{"compound": "freestanding (001)-oriented ZrO2 thin film 6 cation layers thick, cut from the ferroelectric orthorhombic Pca2_1 phase", "system": "polar axis c, with 3 H2O taken up on each face and 1 × (H⁺ taken off on the positive face and H⁺ added on the negative face) per 27 Å² cell", "method": "r²SCAN+rVV10", "remark": "the same calculation in HSE06 missed its lab check; some molecules are loosely bound and turn easily; sensitive to the arrangement of H; the k-mesh can miss a band edge", "ionisation energy (from the bulk band edge, polarization's positive face) [eV]": 6.34, "ionisation energy (from the bulk band edge, polarization's negative face) [eV]": 5.44}
{"compound": "a free-standing (111) film of 5 cation layers cut from monoclinic (P21/c) Hf0.5Zr0.5O2", "system": "Hf and Zr in alternate planes, 1×2 cell, bare", "method": "r²SCAN+rVV10", "remark": "the same calculation in HSE06 missed its lab check; the k-mesh can miss a band edge", "ionisation energy (from the bulk band edge, mean of both faces) [eV]": 7.28}
{"compound": "unsupported (101) nanosheet comprising 2 cationic layers of t-HfO2 (P42/nmc)", "system": "indexed on a 3.6 × 3.6 × 5.2 Å cell, with 4 × (O replaced by 2 F) on each face per 45 Å² cell", "method": "r²SCAN+rVV10", "remark": "not checked against measurements; the film left that phase as it relaxed, and what it became depends on the search; the phase may yet survive in DFT; the k-mesh can miss a band edge", "ionisation energy (mean of both faces) [eV]": 10.14, "electron affinity (mean of both faces) [eV]": 4.07, "calculated band gap (counting any surface states) [eV]": 6.1}
{"compound": "free-standing (001)-oriented anatase TiO2 film (I41/amd, 6 cation layers thick)", "system": "2×2 cell, with 3 × (O replaced by 2 F) on each face per 57 Å² cell", "method": "one-shot HSE06 on r²SCAN+rVV10 orbitals and geometries", "remark": "not checked against measurements; the k-mesh can miss a band edge", "ionisation energy (mean of both faces) [eV]": 9.69}